## ordered InP0.5Sb0.5 [R3m]
PBEsol results
remark: without LO-TO splitting
top optical phonon: 305 cm⁻¹

## CoAg7 [I4/mmm]
PBEsol results
remark: not the ground state; without LO-TO splitting
top optical phonon: 194 cm⁻¹

## Al2In4As3Sb3 [P3m1]
MACE-MPA-0 (machine-learned potential) results
remark: without LO-TO splitting
top optical phonon: 321 cm⁻¹

## AlRhCa [P-62m]
PET-MAD-S 1.6 (machine-learned potential) results
remark: without LO-TO splitting
top optical phonon: 339 cm⁻¹

## Co4Sc2BCSi2 [Amm2]
r2SCAN results
remark: without LO-TO splitting
top optical phonon: 549 cm⁻¹

## rutile VO2 [P42/mnm], +0.75% biaxial strain in the (110) plane
r2SCAN results
remark: without LO-TO splitting
top optical phonon: 628 cm⁻¹
observed: unstrained VO2 (low-temperature phase, P21/c): highest zone-centre phonon 710 cm⁻¹ (infrared-active, E perpendicular to a_m, infrared spectroscopy)

## PdPt2Ir [P4/mmm], cell parameters taken from CoPt2Pd
HSE06 results
remark: without LO-TO splitting
top optical phonon: 210 cm⁻¹

## CuCo3Ta2 [R-3m]
EAM (force field) results
remark: without LO-TO splitting
top optical phonon: 415 cm⁻¹

## MoNbVP3 [R3], (0001)-plane biaxial strain: +1.6%, cell clamped out of plane
PBEsol results
remark: without LO-TO splitting
top optical phonon: 404 cm⁻¹

## Nb2PtAu [P4/mmm]
PBEsol results
remark: without LO-TO splitting
top optical phonon: 233 cm⁻¹

## Cd2Ti [P4/nmm]
PET-MAD-S 1.6 (machine-learned potential) results
remark: without LO-TO splitting
top optical phonon: 280 cm⁻¹

## PdAgO2 [Pmmm], +2% biaxial strain in the (001) plane, other dimensions held
r2SCAN results
remark: without LO-TO splitting
top optical phonon: 526 cm⁻¹